We ran HSE06 on NaTaO3 (space group R-3) and found that its calculated smallest direct band-gap energy E_g,dir is 6.39 eV. Experiment gives NaTaO3 (Pnma) a band gap of 3.91 eV.
We ran HSE06 on monoclinic CsAs4O6F (space group C2/m, monoclinic) and found that its calculated VBM–CBM gap is 4.29 eV.